Simulation summary

N migration along Si²⁺-B-Si⁴⁺ (B substituting for O) at the Si(001)/SiO2 interface under +7.0% strain (model B, across site 26, Si-O-Si angle 153°); PET-MAD (a learned potential); reaction energy of the hop -0.256 eV; energy barrier for the hop 2.59 eV
Si-site Sb at the junction of amorphous Ti0.50(Si,Ge)0.50 with Si0.5Ge0.5 (wide sample no. 6, plane 4, site no. 1, local environment: 1 Ge, 3 Si); HSE06 + SOC; ΔE_seg (bulk reference) -0.755 eV; ΔΦBn -0.468 eV
phosphorus diffusion via O-Si⁴⁺-O around site 79 in amorphous SiO2 model A (Si-O-Si bond angles of 137° and 138°); HSE; formation energy (reference: atom in c-Si) 2.69 eV; reaction energy of the hop -0.0375 eV; energy barrier for the hop 1.47 eV
a (10-15) grain boundary in Ru, second form, with S for its roomy atom and S for its tight atom; PET-MAD (a learned potential); segregation energy per defect -1.26 eV; γGB 0.495 J m-2; excess volume per unit area 1.02 angstrom